| compound | case | theory | remark | a_iso(²⁷Al) [MHz] | axial part b of the aluminum-27 hyperfine interaction (A∥ = A_iso + 2b) [MHz] |
|---|---|---|---|---|---|
| wurtzite AlN | pair made of a native N interstitial and Y at the Al position, charge 0, spin 1/2, about Cs symmetry, nucleus: Al with 4 N at 1.79 to 1.88 Å, 1.79 Å from the atom with the most spin, mean of 2 alike | DD-PBE0 on HSE06 geometries | the isotropic part lacks core polarization | 29.5 | 6.60 |